With r²SCAN, we obtain for an In atom (bonded to 6 O; 2.61 Å from the defect) at interstitial H (charge +1; as a hydroxyl; nearest metals Zn at 2.4 Å, Zn at 2.5 Å, In at 2.6 Å, Ga at 2.9 Å and In at 3.0 Å) in amorphous InGaZnO4 (cooled at 3 K/ps) (remark: not checked against measurements; a learned potential made the glass; includes a lasting rearrangement of the glass; without the cell's charged background, about 0.2 eV higher per unit of positive charge; with the core hole its sign may differ) an initial-state In 1s binding-energy shift (relative to its element's mean in the defect-free film) of -0.17 eV and an initial-state In 1s binding-energy shift (relative to the same atom without the defect) of -0.14 eV. Calculations on a C atom (in C12H15HfO; bonded to 3 H and C; one of 2 alike) of the adsorbed product of the step O-Hf(MeCp)2(OMe)* + H2O + H2O → O-Hf(MeCp)2(OH)* + MeOH + H2O (earlier: Hf(MeCp)2Me(OMe) binds at O-H and loses Me as CH4) on silanol-terminated SiO2 (α-cristobalite, (101) face) with 4.9 single ≡Si–OH sites per nm² (θ = 0.61 nm⁻²) with PBEsol ΔSCF on r2SCAN+rVV10 geometries (remark: its lab check passed, but had no case like this; the product may have lower forms) yield a core-level C 1s binding energy (from the vacuum level of the adsorbate-free surface, calibrated to one measured line) of 290.65 eV. Calculations on Cl trapped at a vacancy in Ru (space group P63/mmc) (Cl next to 9 Ru, including the vacancy's formation, Cl taken from Cl2 gas) with r²SCAN (remark: not checked against measurements) yield a solution energy (without zero-point energy) of 3.63 eV and a solution energy (with zero-point energy) of 3.66 eV. With r2SCAN+rVV10, we obtain for the polar o-phase of ZrO2 (Pca2₁) (polar-phase (111) in-plane lattice, ε∥ = -2%, this phase in its lowest-energy epitaxial orientation) an effective coordination number of Zr of 6.8, a mean bond length of Zr of 2.133 Å, an effective coordination number of O of 3.4 and a mean bond length of O of 2.131 Å. With r2SCAN+rVV10, we obtain for a freestanding HfO2 thin film with (111) surfaces and 5 cation layers derived from the cubic P-43m structure (at -1.5% biaxial strain, bare, held to its symmetry) (remark: not checked against measurements; keeps its phase only while its symmetry is held; the k-mesh can miss a band edge) an ionisation energy (polarization's positive face) of 7.22 eV, an ionisation energy (polarization's negative face) of 7.30 eV, an electron affinity (polarization's positive face) of 2.68 eV, an electron affinity (polarization's negative face) of 2.76 eV and a calculated band gap (counting any surface states) of 4.54 eV.